Calculations on interstitial H in amorphous In-Mg oxide (In:Mg = 5:1) (145-atom sample no. 6) with r2SCAN meta-GGA (remark: a learned potential made the glass; not checked against measurements) yield a mean ΔE over all O sites (reference: most stable form found), charge +1 of 1.16 eV and an energy scatter (1σ) over all O sites, charge +1 of 0.42 eV.
Calculations on a Zn atom (bonded to 4 O; 3.23 Å from the defect) at an O vacancy with one H 4.0 Å away (charge -1; as H on metal; the missing O was bonded to 2 Ga and 2 Zn; the metals nearest to the vacant site are Ga at 1.3 Å, Zn at 1.8 Å, Zn at 2.1 Å, Zn at 3.2 Å and Zn at 3.4 Å) in Ga-Zn-O in the amorphous phase (Ga:Zn at. ratio 1:1) with r2SCAN meta-GGA (remark: such values missed their lab check; a learned potential made the glass; metals trap two of the electrons) yield a ⁶⁷Zn quadrupole coupling constant (C_Q) of 20.5 MHz and an EFG asymmetry parameter η of 0.85.
Calculations on the entrance-channel complex for gas-phase formation of Al(GeH₃)(CH₃)₂ from AlH(CH₃)₂ and GeH₂ by insertion (singlet state) with ωB97X-D3(BJ) yield an Al–H distance (bond broken in the reaction) of 1.58 Å, an Al-H MBO (bond broken on reaction) of 0.96, a separation of the aluminum and germanium atoms between which the reaction forms a bond of 2.62 Å, an Al–Ge Mayer BO (bond made in the reaction) of 0.40, a separation of the germanium and hydrogen atoms between which the reaction forms a bond of 3.57 Å and a Ge–H Mayer BO (bond made in the reaction) of 0.00.
With DD-r2SCAN, we obtain for Ga on Si's site next to interstitial Fe in diamond cubic Si (space group Fd-3m) (in its lowest form at each charge) an algebraically smallest eigenvalue of Pij, the elastic dipole tensor, in the 0 charge state (positive if the crystal expands) of 3.6 eV, a median of the three elastic dipole tensor eigenvalues for the defect with charge 0 (positive when the crystal tends to expand) of 3.6 eV and a P1 in the 0 charge state (elastic dipole principal values ordered P1 ≥ P2 ≥ P3, positive for dilatation of the crystal) of 5.1 eV.
Calculations on the aqueous WO₂(OH)-OWO₂OH + H₃PO₄ reaction (W–O cleavage, WO₃ cluster model) (microsolvated with 1 extra explicit H₂O, c(etchant) = 1 mol L⁻¹, new group adds to the metal first) with ωB97M-V/SMD//B3LYP-D4 (remark: this method missed its lab check; the metal has fewer neighbors than in many solids, so may react far more easily than its film; the metal may hold too few waters; ωB97M-V's barriers on metals are below measured ones; forms with a further bridge, which can be much lower, were left out) yield a Gibbs energy of activation at 25 °C taken as the largest increase from the reactants or any preceding minimum of 34.5 kJ mol⁻¹ and a log10 of the reaction rate per bond in 1/s from the Eyring equation at 25 °C with 1 M etchant of 6.7.
Calculations on indium replacing gallium paired with a missing nitrogen atom in gallium nitride (charge +2, spin 1/2, about Cs symmetry, nucleus: Ga with 4 N at 1.92 to 2.01 Å, 5.19 Å from the atom with the most spin) with DD-PBE0 on HSE06 geometries yield a ⁶⁹Ga quadrupole coupling constant of 19.6 MHz and an atomic spin population (Voronoi partitioning) of 0.004 electrons.
With rev-vdW-DF2, we obtain for the band of the rock of CH3 bonded to Si (the 2nd highest in wavenumber of 3 such; one mode per cell) at the reacting site after the step SiMe2(NMe2)2 → SiMe2(NMe2)* + NMe2* on pristine m-HfO₂(-111) surface (cell area 1.3 nm²) (remark: not checked against measurements; the product may have lower forms) an absolute IR intensity A per cell (E-field perpendicular to the surface) of 0.0 km/mol.
Calculations on a regular Si atom (as a self-trapping site) near the interface of HfO2/SiO2 on Si(110) (0.2 Å inside the amorphous HfO₂ layer from interface 3 (second SiO₂/HfO₂ boundary), 4 O neighbours bonded) with TASK (remark: one site in one model; shallow levels aren't counted) yield a thermodynamically stable charge state across the entire band gap of Si of 0.00 e.
With rev-vdW-DF2//r2SCAN+rVV10, we obtain for the reaction Cl* + H* → HCl(g) (recombinative desorption) at two bonded surface atoms (Al-Cl and N-H) on (11-20) surface of AlN, otherwise clean (1.07 nm² supercell) (remark: r2SCAN+rVV10 missed its lab check on barriers; a lower path may exist; no saddle was found) a reaction barrier of 2.46 eV.
With harmonic transition-state theory on optB88-vdW//rev-vdW-DF2, we obtain for the reaction Rh(CH2CHCH2)(CO)2* → Rh(CH2CCH2)(CO)2* + H* on Si-terminated MnP-type RhSi(011) (axes b < a < c) precovered with 3.8 CH2CHCH2 per nm² (1.58 nm² cell) (remark: the same calculation in rev-vdW-DF2 missed its lab check on clean surfaces' barriers; the layer has a lower arrangement that the search missed; the surface itself rearranges; the barrier may be too low, as DFT didn't follow the whole path; any barrier to entering the layer is left out; may be too fast, as any rise to the separated fragments isn't counted) a log10 of the unblocked reaction probability per gas-surface encounter at 300 °C (no blocking by the layer) of -5.8.
Calculations on the reaction BCl* → B* + Cl* (decomposition of an adsorbed fragment; the group's Cl moves to a surface Ge atom that is two bonds from its site) bridging the two atoms of one dimer (Ge and Ge) on Si(001)-2×1 topped by a layer of Ge and otherwise clean (2.36 nm² supercell) with r2SCAN+rVV10 (remark: a state with two lone dangling bonds may have a lower, spin-polarized form; the reference surface isn't in its lowest form) yield a change in the outward cell dipole on forming the adsorbed products, relative to the surface before the step of -0.32 e Å.
Calculations on zinc-blende-type GaN alloyed with Ca and Sn at cation fractions of 16.7% and 16.7%, respectively (fully relaxed, single Ga₃₂Ca₈Sn₈N₄₈ SQS) with DFT-LDA (remark: not checked against measurements) yield an E − Ewz of 21.0 meV per formula unit.